formula	case	theory	remark	EB(Al 2p3/2) (adsorbate-free surface E_vac = 0, calibrated to one experimental line) [eV]
hydroxyl-terminated alpha-Al2O3(1-102) with 4.1 terminal and 4.1 bridging OH groups per square nanometer	surface Al atom (bonded to 5 O, and to C of the adsorbate; 1.6 Å below the adsorbate-free surface's top heavy atom) beside reacted AlMe3 (split into C2H6Al (on Al and O) and CH3 (on Al)), coverage 0.82 per nm²	PBEsol ΔSCF on r2SCAN+rVV10 geometries	its lab check passed, but had no case like this; its calibration, in a metal, may not carry over; other products may be lower	78.98